Cs2PdHg2H4 [I4/mmm]; DFT (r2SCAN); nearest neighbours (Pd–H): 1.66 Å; nearest neighbours (Pd–Hg): 2.78 Å; nearest neighbours (Cs–H): 3.43 Å
AlAs3S5Cl4 [P21/m]; r²SCAN+rVV10; formation energy: -0.75 eV/atom
CaWO4 [Cmc2_1]; hybrid DFT (HSE06); theoretical band gap: 3.67 eV
SrSc(BO3)2 [R-3]; DFT (r2SCAN); magnetic moment: 0.10 μB/atom
Sr3Rh2Ga [Pnma]; DFT (r2SCAN); mean Bader basin volume (Sr): 22.3 Å³; mean Bader basin volume (Rh): 38.5 Å³; mean Bader basin volume (Ga): 22.2 Å³
EuAl2Si2 [P-3m1]; DFT (r2SCAN); electrons per atom (filled shells, Si 3p): 3.1; band centre from the Fermi level (filled shells, Si 3p): -2.83 eV
Bi2In4S9 [P2_1/m]; r²SCAN+rVV10 shifted to the HSE06 gap; theoretical onset above band gap: 0.22 eV; onset of direct absorption at 10 per μm: 3.07 eV; direct absorption at 589 nm: 0.00 per μm; efficiency of an ideal solar cell 0.5 μm thick by direct absorption: 8.9 %
Sr2AlSn3 [Cm]; DFT (r2SCAN) (remark: metallic, and in good metals electrons carry most of the heat); bulk over shear modulus: 2.15; longitudinal sound speed: 3.47 km/s; transverse sound speed: 1.86 km/s; mean sound speed: 2.08 km/s; Debye temperature: 200 K; minimum lattice thermal conductivity: 0.42 W/(m K)
TlHoGeCl6 [P312]; r²SCAN+rVV10 shifted to the HSE06 gap; refractive index at 589 nm (across c): 1.99; refractive index at 589 nm (along c): 1.95
MnNpF6 [Fm-3m]; r²SCAN+U; formation energy: -3.55 eV/atom
NbFeAs [Pnma]; DFT (r2SCAN); elastic constant (C44): 90.7 GPa; elastic constant (C55): 62.4 GPa; elastic constant (C66): 131 GPa
LaNi3Ga4 [P4/mmm]; DFT (r2SCAN); unscreened plasma energy of free electrons: 5.37 eV; least unscreened plasma energy over polarisations: 3.79 eV; lowest plasmon: 14.02 eV; plasmonic quality −ε1/ε2 at 633 nm: 0.46; sunlight absorbed by an opaque piece: 34 %; daylight through a 10 nm film: 29 %
KCo2CrCl8 [R-3]; r²SCAN+U+rVV10; formation energy: -1.31 eV/atom
Sr3Mn4Ge4 [I-43m]; DFT (r2SCAN); elastic constant (C11): 117 GPa; elastic constant (C12): 19.7 GPa; elastic constant (C44): 28.1 GPa
LiLu2Ir [Fm-3m]; DFT (r2SCAN); permittivity at 633 nm (ε1): 0.98; permittivity at 633 nm (ε2): 9.0
LaY2Pd9 [P4/mmm]; DFT (r2SCAN); electrons per atom (filled shells, La 5d): 2.2; band centre from the Fermi level (filled shells, La 5d): -2.95 eV; electrons per atom (filled shells, La 4f): 0.3; band centre from the Fermi level (filled shells, La 4f): -2.42 eV; electrons per atom (filled shells, Y 4d): 1.9; band centre from the Fermi level (filled shells, Y 4d): -2.78 eV
CrNi9Sb2 [P4/mmm]; DFT (r2SCAN); quadrupole coupling size (Sb): 16.8 MHz; highest NQR line (Sb): 5.04 MHz
LiCr2PaO8 [I-4m2]; r²SCAN shifted to the HSE06 gap; refractive index at long wavelengths: 2.24; electronic permittivity: 5.02; refractive index at 589 nm: 2.42; birefringence at long wavelengths: 0.041; birefringence at 589 nm: 0.007; onset of direct absorption at 1 per μm: 2.50 eV
Ti2PdGe2 [C2/m]; DFT (r2SCAN); reflectance (450 nm): 46 %; reflectance (550 nm): 49 %; reflectance (633 nm): 52 %; reflectance (650 nm): 53 %
KCa2AtO6 [R3]; DFT (r2SCAN); electron density of states mass: 1.0 m_e; effective density of conduction states at 300 K: 2.6e+19 per cm³; distance to the next conduction band: 4.59 eV; hole mass: 13 m_e; hole density of states mass: 8.7 m_e; effective density of valence states at 300 K: 6.4e+20 per cm³
Mg3Zn2In [Cmmm]; DFT (r2SCAN); width of hyperbolic range: 0.00 eV; mean interband ε2 from 800 to 2500 nm: 44
SrNiAl4 [Cmcm]; DFT (r2SCAN); unscreened plasma energy of free electrons: 4.83 eV; least unscreened plasma energy over polarisations: 3.54 eV; lowest plasmon: 14.02 eV; plasmonic quality −ε1/ε2 at 633 nm: 0.28; sunlight absorbed by an opaque piece: 35 %; daylight through a 10 nm film: 21 %
Ti2V4Al3C3 [C2/c]; DFT (r2SCAN); mean Bader basin volume (Ti): 9.7 Å³; mean Bader basin volume (V): 10.3 Å³; mean Bader basin volume (Al): 18.2 Å³; mean Bader basin volume (C): 11.1 Å³
LaScZn2 [P4/mmm]; DFT (r2SCAN); mean Bader basin volume (La): 25.2 Å³; mean Bader basin volume (Sc): 12.7 Å³; mean Bader basin volume (Zn): 25.4 Å³
LaCdSnH [P4/nmm]; DFT (r2SCAN); states at the Fermi level per eV per atom of its element (La 5d): 0.097; states at the Fermi level per eV per atom of its element (La 4f): 0.038; states at the Fermi level per eV per atom of its element (Cd 4d): 0.003; states at the Fermi level per eV per atom of its element (Sn 5s): 0.003; states at the Fermi level per eV per atom of its element (Sn 5p): 0.091; states at the Fermi level per eV per atom of its element (H 1s): 0.005
TaNb2Fe5B2 [P4/mbm]; DFT (r2SCAN); field gradient Vzz (Ta): -7.23 ×10²¹ V/m²; field gradient's asymmetry (Ta): 0.00; quadrupole coupling size (Ta): 555 MHz; highest NQR line (Ta): 119 MHz; field gradient Vzz (Nb): 1.79 ×10²¹ V/m²; field gradient's asymmetry (Nb): 0.14
FrAs4O6Br [P6/mmm]; r²SCAN+rVV10; field gradient Vzz (Fr): -1.95 ×10²¹ V/m²; field gradient's asymmetry (Fr): 0.00; field gradient Vzz (As): -24.9 ×10²¹ V/m²; field gradient's asymmetry (As): 0.00; quadrupole coupling size (As): 187 MHz; highest NQR line (As): 93.5 MHz
SnV4O12 [C2]; DFT (r2SCAN); hole mass (at 19° from the normal to the bc plane): 5.2 m_e; hole mass (along b): 10 m_e; hole mass (at 19° from c): 22 m_e
TiVCo [Cmcm]; DFT (r2SCAN); formation energy: -0.23 eV/atom
ErPtZn [Pnma]; DFT (r2SCAN); absorption of a small sphere in water (400 to 700 nm): 20 μm²/μm³; absorption of a small sphere in water (700 to 1350 nm): 4.7 μm²/μm³
Ba2Au4InGe3 [P-4m2]; DFT (r2SCAN); mean Bader basin volume (Ba): 25.5 Å³; mean Bader basin volume (Au): 25.9 Å³; mean Bader basin volume (In): 21.1 Å³; mean Bader basin volume (Ge): 20.0 Å³
SrIrGa [P4/nmm], 193Ir Mössbauer spectrum; DFT (r2SCAN); isomer shift against Ir metal (Ir): -0.16 mm/s